Calculated properties

r2SCAN+rVV10 run on RhBi3Te (space group P21/m) finished: absorptive part ε_2 of the interband dielectric function averaged from 800 to 2500 nm = 27
r2SCAN meta-GGA run on Zr3Pt2Ga4 (space group C2/m) finished: absorptive part ε_2 of the interband dielectric function averaged from 800 to 2500 nm = 34
r2SCAN meta-GGA run on Al2FeMn (space group No. 65) finished: absorptive part ε_2 of the interband dielectric function averaged from 800 to 2500 nm = 34
r2SCAN meta-GGA run on ErGe3Ni (space group No. 65) finished: absorptive part ε_2 of the interband dielectric function averaged from 800 to 2500 nm = 26
r2SCAN meta-GGA run on Nb2RhSi2 (space group No. 12) finished: absorptive part ε_2 of the interband dielectric function averaged from 800 to 2500 nm = 38
r2SCAN meta-GGA run on Au12Cu5Sr2 (space group No. 166) finished: absorptive part ε_2 of the interband dielectric function averaged from 800 to 2500 nm = 34
r2SCAN meta-GGA run on La4Rh2Ru (space group No. 12) finished: absorptive part ε_2 of the interband dielectric function averaged from 800 to 2500 nm = 30
r2SCAN meta-GGA run on AuCu3Pd2 (space group No. 123) finished: absorptive part ε_2 of the interband dielectric function averaged from 800 to 2500 nm = 34
r2SCAN meta-GGA run on Ga8Ru3Y3 (space group No. 71) finished: absorptive part ε_2 of the interband dielectric function averaged from 800 to 2500 nm = 40
r2SCAN meta-GGA run on AgSn2Sr (space group No. 63) finished: absorptive part ε_2 of the interband dielectric function averaged from 800 to 2500 nm = 27
r2SCAN meta-GGA run on Fe5Ni2Pt (space group I4/mmm) finished: absorptive part ε_2 of the interband dielectric function averaged from 800 to 2500 nm = 28
r2SCAN meta-GGA run on LaAg3Si2 (space group C2/m) finished: absorptive part ε_2 of the interband dielectric function averaged from 800 to 2500 nm = 29
r2SCAN meta-GGA run on La2Mg (space group No. 139) finished: absorptive part ε_2 of the interband dielectric function averaged from 800 to 2500 nm = 40
r2SCAN meta-GGA run on Sc4RuRh2Sn (space group R-3m) finished: absorptive part ε_2 of the interband dielectric function averaged from 800 to 2500 nm = 42
r2SCAN meta-GGA run on Ag2Au6Zn (space group P42/mnm) finished: absorptive part ε_2 of the interband dielectric function averaged from 800 to 2500 nm = 24
r2SCAN meta-GGA run on AgNVZr2 (space group No. 123) finished: absorptive part ε_2 of the interband dielectric function averaged from 800 to 2500 nm = 25
r2SCAN meta-GGA run on B11 AuTi finished: absorptive part ε_2 of the interband dielectric function averaged from 800 to 2500 nm = 28
r2SCAN meta-GGA run on PdPt3B2 (space group Pm) finished: absorptive part ε_2 of the interband dielectric function averaged from 800 to 2500 nm = 13
r2SCAN meta-GGA run on LaNiP2V (space group No. 119) finished: absorptive part ε_2 of the interband dielectric function averaged from 800 to 2500 nm = 23
r2SCAN+rVV10 run on NiS5Ta (space group No. 63) finished: absorptive part ε_2 of the interband dielectric function averaged from 800 to 2500 nm = 19
r2SCAN meta-GGA run on Hf5MgZn6 (space group No. 71) finished: absorptive part ε_2 of the interband dielectric function averaged from 800 to 2500 nm = 33
r2SCAN+rVV10 run on plutonium monoantimonide (space group No. 123) finished: absorptive part ε_2 of the interband dielectric function averaged from 800 to 2500 nm = 25
r2SCAN meta-GGA run on In2Ni (space group No. 70) finished: absorptive part ε_2 of the interband dielectric function averaged from 800 to 2500 nm = 47
r2SCAN+rVV10 run on BiNb3Te3 (space group No. 176) finished: absorptive part ε_2 of the interband dielectric function averaged from 800 to 2500 nm = 18
r2SCAN meta-GGA run on Chevrel phase CaMo6S8 finished: absorptive part ε_2 of the interband dielectric function averaged from 800 to 2500 nm = 4.5
r2SCAN meta-GGA run on GaPtScSi (space group No. 12) finished: absorptive part ε_2 of the interband dielectric function averaged from 800 to 2500 nm = 24
r2SCAN meta-GGA run on CdLiPd (space group No. 156) finished: absorptive part ε_2 of the interband dielectric function averaged from 800 to 2500 nm = 19
r2SCAN meta-GGA run on Hf3CoAl3Si2 (space group P-62m) finished: absorptive part ε_2 of the interband dielectric function averaged from 800 to 2500 nm = 29
r2SCAN meta-GGA run on Co3Cu3S8 (space group No. 166) finished: absorptive part ε_2 of the interband dielectric function averaged from 800 to 2500 nm = 18
r2SCAN meta-GGA run on Ge4Ni4Sc3 (space group No. 71) finished: absorptive part ε_2 of the interband dielectric function averaged from 800 to 2500 nm = 23
r2SCAN meta-GGA run on BaCaCuSi3 (space group Fmmm) finished: absorptive part ε_2 of the interband dielectric function averaged from 800 to 2500 nm = 14
r2SCAN meta-GGA run on Sr2MgZn3Ge4 (space group P-4m2) finished: absorptive part ε_2 of the interband dielectric function averaged from 800 to 2500 nm = 11